Computed values

| Compound | Symmetry | Theory | Average nearest-neighbor distance around Cs (CN = 4) [Å] |
|---|---|---|---|
| Bi4Tl2RbCsO8 | #5 | PBE | 3.007 |